Sr4ZrN4 (space group P-1) (temperature: 600, bands: hse06, doping: 19) was studied in Boltzmann transport with scattering in proportion to the density of states (r2SCAN's bands fitted to HSE06's, with spin-orbit coupling), where its thermoelectric power for 10¹⁹ electrons/cm³ at 600 K in the DOS scattering model equals -217 μV/K and its Seebeck coefficient at 600 K and a hole concentration of 10¹⁹ cm⁻³ (scattering rate proportional to the DOS) equals 433 μV/K.

Within Boltzmann transport with scattering in proportion to the density of states (r2SCAN's bands fitted to HSE06's, with spin-orbit coupling), CN₂Zn (space group I4̄2d) (temperature: 600, bands: hse06, doping: 19) is found to have a thermoelectric power for 10¹⁹ electrons/cm³ at 600 K in the DOS scattering model of -307 μV/K and a Seebeck coefficient at 600 K and a hole concentration of 10¹⁹ cm⁻³ (scattering rate proportional to the DOS) of 560 μV/K.

Within Boltzmann transport with scattering in proportion to the density of states (r2SCAN's bands fitted to HSE06's, with spin-orbit coupling), AuI₄K₅ (space group I4/mmm) (temperature: 600, bands: hse06, doping: 19) is found to have a thermoelectric power for 10¹⁹ electrons/cm³ at 600 K in the DOS scattering model of -380 μV/K and a Seebeck coefficient at 600 K and a hole concentration of 10¹⁹ cm⁻³ (scattering rate proportional to the DOS) of 541 μV/K.

Within Boltzmann transport with scattering in proportion to the density of states (r2SCAN's bands fitted to HSE06's, with spin-orbit coupling), AgInSeTe (space group I2₁2₁2₁) (temperature: 600, bands: hse06, doping: 19) is found to have a thermoelectric power for 10¹⁹ electrons/cm³ at 600 K in the DOS scattering model of -65 μV/K and a Seebeck coefficient at 600 K and a hole concentration of 10¹⁹ cm⁻³ (scattering rate proportional to the DOS) of 292 μV/K.

Within Boltzmann transport with scattering in proportion to the density of states (r2SCAN's bands fitted to HSE06's, with spin-orbit coupling), Cu₂HgS₂Se₂Si (space group C2) (temperature: 600, bands: hse06, doping: 19) is found to have a thermoelectric power for 10¹⁹ electrons/cm³ at 600 K in the DOS scattering model of -120 μV/K and a Seebeck coefficient at 600 K and a hole concentration of 10¹⁹ cm⁻³ (scattering rate proportional to the DOS) of 294 μV/K.

Within Boltzmann transport with scattering in proportion to the density of states (r2SCAN's bands fitted to HSE06's, without spin-orbit coupling), Pb₂SSb₂Te₄ (space group P3̄m1) (temperature: 600, bands: hse06, doping: 19) is found to have a thermoelectric power for 10¹⁹ electrons/cm³ at 600 K in the DOS scattering model of -145 μV/K and a Seebeck coefficient at 600 K and a hole concentration of 10¹⁹ cm⁻³ (scattering rate proportional to the DOS) of 155 μV/K.

Within Boltzmann transport with scattering in proportion to the density of states (r2SCAN's bands fitted to HSE06's, with spin-orbit coupling), Ga₄GeSb₂Se (space group I4̄2m) (temperature: 600, bands: hse06, doping: 19) is found to have a thermoelectric power for 10¹⁹ electrons/cm³ at 600 K in the DOS scattering model of -61 μV/K and a Seebeck coefficient at 600 K and a hole concentration of 10¹⁹ cm⁻³ (scattering rate proportional to the DOS) of 220 μV/K.

AsCa₂I (space group R3̄m) (temperature: 600, bands: hse06, doping: 19) was studied in Boltzmann transport with scattering in proportion to the density of states (r2SCAN's bands fitted to HSE06's, with spin-orbit coupling), where its thermoelectric power for 10¹⁹ electrons/cm³ at 600 K in the DOS scattering model equals -343 μV/K and its Seebeck coefficient at 600 K and a hole concentration of 10¹⁹ cm⁻³ (scattering rate proportional to the DOS) equals 311 μV/K.

N₃PTh₃ (space group R3m) (temperature: 600, bands: hse06, doping: 19) was studied in Boltzmann transport with scattering in proportion to the density of states (r2SCAN's bands fitted to HSE06's, with spin-orbit coupling), where its thermoelectric power for 10¹⁹ electrons/cm³ at 600 K in the DOS scattering model equals -354 μV/K and its Seebeck coefficient at 600 K and a hole concentration of 10¹⁹ cm⁻³ (scattering rate proportional to the DOS) equals 318 μV/K.

Si2TeSe2 (space group Cc) (temperature: 600, bands: hse06, doping: 19) was studied in Boltzmann transport with scattering in proportion to the density of states (r2SCAN's bands fitted to HSE06's, with spin-orbit coupling), where its thermoelectric power for 10¹⁹ electrons/cm³ at 600 K in the DOS scattering model equals -456 μV/K and its Seebeck coefficient at 600 K and a hole concentration of 10¹⁹ cm⁻³ (scattering rate proportional to the DOS) equals 366 μV/K.

LaRhSe₃ (space group Pnma) (temperature: 600, bands: hse06, doping: 19) was studied in Boltzmann transport with scattering in proportion to the density of states (r2SCAN's bands fitted to HSE06's, with spin-orbit coupling), where its thermoelectric power for 10¹⁹ electrons/cm³ at 600 K in the DOS scattering model equals -412 μV/K and its Seebeck coefficient at 600 K and a hole concentration of 10¹⁹ cm⁻³ (scattering rate proportional to the DOS) equals 240 μV/K.

Within Boltzmann transport with scattering in proportion to the density of states (r2SCAN's bands fitted to HSE06's, with spin-orbit coupling), Cu2HgSiS4 (space group I-42m) (temperature: 600, bands: hse06, doping: 19) is found to have a thermoelectric power for 10¹⁹ electrons/cm³ at 600 K in the DOS scattering model of -152 μV/K and a Seebeck coefficient at 600 K and a hole concentration of 10¹⁹ cm⁻³ (scattering rate proportional to the DOS) of 419 μV/K.

KSn (space group I4₁/acd) (temperature: 600, doping: 19) was studied in scattering in proportion to the density of states in r2SCAN with spin-orbit coupling, where its thermoelectric power for 10¹⁹ electrons/cm³ at 600 K in the DOS scattering model equals -392 μV/K and its Seebeck coefficient at 600 K and a hole concentration of 10¹⁹ cm⁻³ (scattering rate proportional to the DOS) equals 260 μV/K.

PbSnTe₂ (space group R3̄m) (temperature: 600, doping: 19) was studied in scattering in proportion to the density of states in r2SCAN with spin-orbit coupling, where its thermoelectric power for 10¹⁹ electrons/cm³ at 600 K in the DOS scattering model equals -26 μV/K and its Seebeck coefficient at 600 K and a hole concentration of 10¹⁹ cm⁻³ (scattering rate proportional to the DOS) equals 27 μV/K.

GaLaSe₂ (space group Pm) (temperature: 600, bands: hse06, doping: 19) was studied in Boltzmann transport with scattering in proportion to the density of states (r2SCAN's bands fitted to HSE06's, with spin-orbit coupling), where its thermoelectric power for 10¹⁹ electrons/cm³ at 600 K in the DOS scattering model equals -298 μV/K and its Seebeck coefficient at 600 K and a hole concentration of 10¹⁹ cm⁻³ (scattering rate proportional to the DOS) equals 219 μV/K.

Within Boltzmann transport with scattering in proportion to the density of states (r2SCAN's bands fitted to HSE06's, with spin-orbit coupling), ordered Mg₀.₂₅Hg₀.₂₅Cd₀.₅Te (space group I4̄2m) (temperature: 600, bands: hse06, doping: 19) is found to have a thermoelectric power for 10¹⁹ electrons/cm³ at 600 K in the DOS scattering model of -83 μV/K and a Seebeck coefficient at 600 K and a hole concentration of 10¹⁹ cm⁻³ (scattering rate proportional to the DOS) of 317 μV/K.